First-principles data

## monoclinic ZrO2 (P21/c), Co on Zr's site, charge 0, spin 5/2, about C1 symmetry, nucleus: Zr with 7 O at 2.05 to 2.26 Å, 3.8 Å from the atom with the most spin
DD-PBE0 on HSE06 geometries results
∫(ρ↑ − ρ↓) dV over the atom's Voronoi cell: 0.011 electrons

## aminated monoclinic HfO2(001) with 3.8 bridging NH2 and 3.8 bridging OH per nm², band of the scissor of NH2 bonded to two Hf (one mode per cell) at the reacting site after the step N-H* + MoO2Cl2 → N-MoO2Cl* + HCl, 1.1 nm² per periodic cell
DFT-PBEsol results
remark: not checked against measurements; the product may have lower forms
infrared band strength per cell for out-of-plane polarisation: 12 km/mol

## gas-phase dissociative electron attachment e⁻ + Te(NH2)(NHtBu) → Te(NHtBu)⁻ + NH2
B2GP-PLYP-D3(BJ)//ωB97X-D3(BJ) results
remark: not checked against measurements
0 K thermochemical threshold energy: 0.67 eV

## non-crystalline In-Ga oxide of metal composition In:Ga = 1:2, O atom (bonded to 3 Ga; 2.82 Å from the defect) at an O vacancy holding one H (charge -1; as H on metal; the missing O was bonded to 3 Ga; nearest metals Ga at 1.6 Å, In at 2.2 Å, Ga at 2.3 Å, Ga at 2.9 Å and Ga at 3.4 Å)
DFT-r2SCAN results
remark: such values missed their lab check; a learned potential made the glass; metals trap two of the electrons, and in HSE06 such forms are almost never as stable as charge +1
oxygen-17 quadrupolar coupling C_Q: 5.01 MHz
asymmetry parameter η of the electric field gradient tensor: 0.56

## In2O3 with an amorphous structure, O atom (bonded to 4 In; 3.84 Å from the defect) at an O vacancy holding one H (charge -1; as H on metal; the missing O was bonded to 3 In; nearest metals In at 1.7 Å, In at 1.9 Å, In at 2.2 Å, In at 3.3 Å and In at 3.7 Å)
HSE06 on r²SCAN geometries results
remark: such values missed their lab check; a learned potential made the glass; the structure isn't a minimum in HSE06; it may ionize in a larger cell; metals trap two of the electrons, and in HSE06 such forms are almost never as stable as charge +1
oxygen-17 quadrupolar coupling C_Q: -2.10 MHz

## In2O3 (Ia-3) with Br on 4.17% of the O sites (1.9×10²¹ cm⁻³), periodic array of neutral dopants, at the undoped r2SCAN lattice, no spin-orbit coupling
HSE06 on r²SCAN geometries results
remark: not checked against measurements
valence band edge shift due to doping (lowest split component): -0.244 eV
weight of the lowest split VBM level in the spectral function: 8 %
ΔE on doping of the 2nd-lowest split VBM level: -0.040 eV
spectral weight of the second-lowest sublevel of the split valence band edge: 69 %
doping-induced energy shift of the 3rd-lowest sublevel of the split valence band edge: 0.103 eV
share of spectral weight in the third-lowest sublevel of the split VBM: 10 %

## adsorbed W6 cluster on an α-cristobalite SiO2(101) slab with areal densities of 2.4 nm⁻² for OSi(CH3)3 and 2.4 nm⁻² for OH, lowest in energy among the heaped or upright isomers
r²SCAN+rVV10 results
remark: may include a change of the surface itself; an atom lies within the surface
shortest W-W bond length in the cluster: 2.40 Å
minimum distance to surface H atoms: 2.20 Å
overall charge state of the cluster from Bader charge analysis: 0.47 e
μ_spin(cluster), Hirshfeld: 1.6 μ_B
cluster–support adhesion energy, E_adh (gas-phase cluster fixed in the adsorbed geometry as reference, positive for binding): 2.92 eV

## corundum (Al2O3), O-site Cl paired with Al-site Zr, global-minimum configuration found for each charge state
DFT-HSE06 results
remark: the pair may not be bound; the supercell may bias an open shell's anisotropy; not checked against measurements
ε(+2/+1) − E_VBM at ΔV/V = -1.5% (hydrostatic): 5.510 eV
ε(+2/+1) − E_VBM at ΔV/V = +1.5% (hydrostatic): 5.447 eV
defect level E(+2/+1) − E_v, (001) biaxial strain of -2%: 5.453 eV
defect level E(+2/+1) − E_v, (001) biaxial strain of +2%: 5.279 eV
(+2/+1) charge transition level above the VBM at -1% strain under uniaxial stress along [100], most favorable defect orientation: 5.479 eV
(+2/+1) charge transition level above the VBM at +1% strain under uniaxial stress along [100], most favorable defect orientation: 5.454 eV

## non-crystalline Ga-Zn oxide of metal composition Ga:Zn = 1:1, Zn atom (with a share of the trapped electrons; neighbours O at 2.00, 2.08 and 2.24 Å; nearest metal Zn at 2.42 Å; 2.84 Å from the defect) at an O vacancy holding one H (charge -1; as H on metal; the missing O was bonded to 1 Ga and 2 Zn; nearest metals Ga at 1.7 Å, Zn at 2.0 Å, Zn at 2.3 Å, Zn at 2.8 Å and Ga at 3.6 Å)
HSE06 ΔSCF on r²SCAN geometries results
remark: not checked against measurements; a learned potential made the glass; it may ionize in a larger cell; metals trap two of the electrons; without the cell's charged background, about 0.2 eV higher per unit of positive charge
Zn 2p chemical shift in binding energy, referenced to the average of all Zn sites in the defect-free film: -0.33 eV

## amorphous In-Ga-Zn oxide (In:Ga:Zn = 1:3:6), O atom (bonded to 1 Ga and 3 Zn; 3.64 Å from the defect) at interstitial H (charge -1; as a hydroxyl; nearest metals Ga at 2.3 Å, Zn at 2.3 Å, Zn at 2.6 Å, Zn at 2.7 Å and Zn at 2.8 Å)
LAK on r²SCAN geometries results
remark: such values missed their lab check; a learned potential made the glass; metals trap two of the electrons, and in HSE06 such forms are almost never as stable as charge +1
oxygen-17 quadrupolar coupling C_Q: 1.67 MHz

## Ni2Si (Pnma), vacancy-mediated migration of Rh, replacing nickel, paired with a nickel vacancy, b the shortest and c the longest axis
optB86b-vdW on r²SCAN geometries results
remark: not checked against measurements; activation energies built on it missed their lab check
activation energy for migration in the [010] direction: 1.16 eV
in-plane (100) migration barrier, upper bound: 1.73 eV
upper limit on the migration energy for diffusion in all three dimensions: 1.95 eV
highest transition-state energy among the impurity hops, referenced to the ground-state impurity–vacancy complex: 1.13 eV

## clean Mo(110), I atom (in I3Ti; bonded to Ti, and to 3 Mo of the surface; one of 3 alike) of reacted TiI4 (split into I3Ti (on Mo) and I (on Mo)), at a coverage of 0.89/nm²
RPBE ΔSCF on r²SCAN+rVV10 geometries results
remark: its lab check passed, but had no case like this; other products may be lower
I 3d5/2 core-level binding energy relative to E_F (calibrated against one experimental peak): 620.51 eV

## reaction SiH4* → SiH3* + H* on Si-terminated IrSi(011) (axes b < a < c) precovered with 4.4 PF3 per nm², slab cell with a surface area of 1.57 nm²
optB88-vdW//rev-vdW-DF2 results
remark: the same calculation in rev-vdW-DF2 missed its lab check on clean surfaces' barriers; an adsorbed state may be short-lived; the saddle is mainly another motion than the bond's breaking
reverse activation barrier from the separately adsorbed products: 0.58 eV

## non-crystalline In-Ga oxide of metal composition In:Ga = 2:1, In atom (bonded to 5 O; 3.95 Å from the defect) at an O vacancy holding one H (charge -1; as H on metal; the missing O was bonded to 2 In and 2 Ga; nearest metals In at 1.6 Å, In at 2.0 Å, Ga at 2.2 Å, Ga at 3.0 Å and Ga at 3.3 Å)
DFT-r2SCAN results
remark: not checked against measurements; a learned potential made the glass; it may ionize in a larger cell; metals trap two of the electrons, and in HSE06 such forms are almost never as stable as charge +1; includes a lasting rearrangement of the glass; without the cell's charged background, about 0.2 eV higher per unit of positive charge; with the core hole its sign may differ
In 1s XPS binding energy shift (initial-state approximation) referenced to the mean of all In sites in the defect-free film: 0.24 eV
In 1s binding energy shift without final-state effects, relative to the same atom in the absence of the defect: -0.34 eV

## amorphous oxide with a metal composition of In:Ga:Zn = 1:2:1, O atom (neighbours Ga at 1.83 Å (which has 4 O), Ga at 1.90 Å (5 O), Zn at 1.92 Å (4 O)), pristine, quenched model 5, 1 eV broadening, energies calibrated against the measured ZnO peak
LAK with a full core hole on r²SCAN geometries results
remark: not checked against measurements; a learned potential made the glass
O K-edge absorption cross section at the 1st of 3 peaks: 0.89 Mb
X-ray absorption cross-section σ at the 2nd of 3 O K-edge peaks: 1.05 Mb
σ_peak (O K-edge XAS, peak 3 of 3): 0.42 Mb

## a free-standing (111) film of 6 cation layers cut from polar orthorhombic (Pca21) HfO2, polar axis c, with 1 × (OH⁻ added on the positive face and H⁺ added on the negative face), doped with 2 La for Hf and 1 O vacancy per 45 Å² cell, dopants in the outermost cation layer at the polarization's positive face
PBEsol on r²SCAN+rVV10 geometries results
remark: not checked against measurements; sensitive to the arrangement of H
doping-induced change in the vacuum level difference (positive polar surface minus negative polar surface): -1.32 eV

## antipolar orthorhombic (Pbca) Hf0.5Zr0.5O2 with Sr on 3.12% of the cation sites and compensating vacancies on 1.56% of the O sites, clamped to the polar phase's (111) plane at +1% biaxial strain, in its own lowest orientation, one quasi-random Zr16Hf15SrO63 cell
r²SCAN+rVV10 results
volume per cation site: 34.11 Å3
mean biaxial stress (tension positive): 4.5 GPa

## HfF4 (-111), reaction Hf* + F* + H2(g) → HfH* + HF(g) at a top Hf atom (originally bonded to 6 F), 1.78 nm² slab cell
HSE06-D3(BJ)//r²SCAN+rVV10 results
remark: not checked against measurements
reaction energy for uptake of the ligand: 1.84 eV

## ordered Hf0.5Zr0.5O2 (Pc), Hf-site La paired with a vacant O site, polar orthorhombic phase, Hf and Zr in alternate (001) planes, charge 0, spin 1/2, on the O site with 2 Hf and 1 Zr at a mean 2.11 Å, about C1 symmetry, nucleus: O with 2 Hf at 2.12 to 2.24 Å and 2 Zr at 2.15 to 2.20 Å, 2.2 Å from the atom with the most spin
PBEsol on HSE06 geometries results
isotropic ¹⁷O hyperfine constant A_iso: -10.2 MHz
A_dip(¹⁷O) (A∥ = A_iso + 2A_dip): -1.46 MHz
C_Q(¹⁷O): -1.22 MHz
∫(ρ↑ − ρ↓) dV over the atom's Voronoi cell: 0.011 electrons

## Cl at the (20-21)[1-210] symmetric tilt grain boundary in hcp Ru, substituting for Ru 1.3 Å from the boundary plane, one solute atom per 0.72 nm²
DFT-r2SCAN results
remark: this method missed its lab check
energy change on moving the solute from a substitutional site in bulk Ru to the segregation site: -1.18 eV

## amorphous In-Ga-Zn oxide (In:Ga:Zn = 2:3:1), In atom (bonded to 6 O; to 5 O without the defect; 2.86 Å from the defect) at interstitial H (charge -1; as a hydroxyl; nearest metals Ga at 2.4 Å, Ga at 2.8 Å, Zn at 2.8 Å, In at 2.9 Å and In at 3.1 Å)
LAK on r²SCAN geometries results
remark: such values missed their lab check, which had only other elements; a learned potential made the glass; it may ionize in a larger cell; metals trap two of the electrons, and in HSE06 such forms are almost never as stable as charge +1; includes a lasting rearrangement of the glass
¹¹⁵In quadrupolar coupling constant C_Q: 82 MHz

## initially bare β-Si3N4(10-10), after adsorbing 9.1 H per nm², 1.32 nm² cell
HSE06//r²SCAN+rVV10 results
remark: a rebuilt layer, which a real surface needn't reach
valence band maximum of the slab's upper half relative to vacuum: -6.06 eV
lowest unoccupied eigenvalue of the upper half of the slab, aligned to the vacuum level: -0.69 eV

## added Ga atom in a-Ga2O3, Fermi energy at midgap
DD-PBE0 on r²SCAN geometries results
remark: not checked against measurements; a learned potential made the glass
equilibrium charge state: 3 e

## initial transition state for cleaving the Si-Si bond of Si(SiH3)(OH)2-SiH3 (cluster model of Si) with aqueous HF, 4 further explicit waters, etchant at 1 mol/L, associative path; at this point: Si-F forms
B3LYP-D4/C-PCM results
internuclear distance of the scissile Si–Si bond to the leaving group: 2.340 Å
imaginary frequency (absolute value): 59 cm-1
length of the forming Si–F bond: 2.408 Å
entering group–reaction centre–leaving group angle: 75 deg

## a-Al2O3/bixbyite In2O3(001), O atom (bonded to 3 Al at 1.82 to 1.97 Å; 3.2 Å from the defect's centre; 2.3 Å into the amorphous Al2O3 from the interface) at an O vacancy with added Cl (charge +1; 2.1 Å into the amorphous Al2O3 from the interface) in a stack
HSE06 ΔSCF results
remark: atoms' shifts narrowly missed their lab check; one small model of the interface; includes a wider rearrangement of the stack
E_B(O 1s, with defect) − E_B(O 1s, same atom without defect): 0.52 eV

## (Ca, Hf) co-doped layered hexagonal Al0.67Sc0.33N with 4.17% Ca and 4.17% Hf on the cation sites, layers held flat, unstressed, disorder represented by a single Al28Sc16Hf2Ca2N48 quasirandom cell
DFT-PBEsol results
remark: not checked against measurements
cell parameter a: 3.484 Å
cell parameter c: 4.317 Å

## non-crystalline In-Zn oxide of metal composition In:Zn = 5:1, In atom (bonded to 5 O; to 6 O without the defect; 2.10 Å from the defect) at an O vacancy (charge 0; the missing O was bonded to 3 In; nearest metals In at 1.6 Å, In at 1.9 Å, In at 2.1 Å, In at 3.6 Å and In at 3.6 Å)
DFT-r2SCAN results
remark: such values missed their lab check, which had only other elements; a learned potential made the glass
¹¹⁵In quadrupolar coupling constant C_Q: -251 MHz
asymmetry parameter η of the electric field gradient tensor: 0.53

## amorphous Ga-Zn oxide (Ga:Zn = 5:1), Ga atom (bonded to 4 O; 3.80 Å from the defect) at an O vacancy holding two H (charge +2; as one H on metal and a hydroxyl; the missing O was bonded to 2 Ga and 1 Zn; nearest metals Ga at 1.8 Å, Ga at 2.1 Å, Zn at 2.5 Å, Ga at 2.9 Å and Ga at 3.1 Å)
LAK on r²SCAN geometries results
remark: such values missed their lab check; a learned potential made the glass
⁷¹Ga quadrupolar coupling constant C_Q: -8.0 MHz

## bare Ta(110), C atom (in C5MoO5; bonded to O and Mo, and to 3 Ta of the surface; one of 3 alike) of the adsorbed product of the step Mo(CO)6 → Mo(CO)5* + CO*, coverage 0.81 per nm²
r²SCAN ΔSCF on r²SCAN+rVV10 geometries results
remark: not checked against measurements; the product may have lower forms
C 1s core-level shift (work function of the adsorbate-free surface added) with respect to C bound to O and Mo in gaseous molybdenum hexacarbonyl: -4.18 eV
initial-state part of the C 1s shift (relative to C bonded to O and Mo in gaseous hexacarbonylmolybdenum, after adding the adsorbate-free surface's work function): -0.73 eV
final-state (screening) part of the C 1s shift (relative to C bonded to O and Mo in gaseous hexacarbonylmolybdenum, after adding the adsorbate-free surface's work function): -3.45 eV

## anatase (TiO2), Cu_i migration, path: the lowest for long-range travel, charge +1
DFT-PBEsol results
remark: not checked against measurements
ΔP_min, lowest principal value of the transition-state elastic dipole tensor less the orientational average of the ground-state one (P > 0 for expansion): -2.8 eV
middle eigenvalue of ΔP = P_saddle − ⟨P_ground state⟩, with ⟨ ⟩ the average over orientations (positive for lattice expansion): 1.4 eV
largest principal value of the saddle-point elastic dipole tensor relative to the orientationally averaged ground-state dipole tensor (positive for lattice expansion): 7.1 eV

## diamond-cubic Ge, S–vacancy pair, at the measured lattice, charge -1, spin 1/2, about Cs symmetry, nucleus: Ge with 4 Ge at 2.45 to 2.49 Å, 4.33 Å from the atom with the most spin, mean of 2 alike
DD-PBE0 on HSE06 geometries results
remark: probably depends on the cell's size; sensitive to the k-mesh
∫(ρ↑ − ρ↓) dV over the atom's Voronoi cell: 0.034 electrons

## otherwise clean AlN(10-10), reaction GaCl2* → GaCl* + Cl* (decomposition of an adsorbed fragment; the group's Cl moves to a surface Al atom that is three or more bonds from its site, and its Ga atom bonds to a surface N atom that is two bonds from its site) at two bonded surface atoms (Al-H and N-GaCl2), A_cell = 1.23 nm²
rev-vdW-DF2//r²SCAN+rVV10 results
remark: not checked against measurements; the initial surface has a lower form; the surface rearranged as it relaxed
energy change of the reaction: -0.59 eV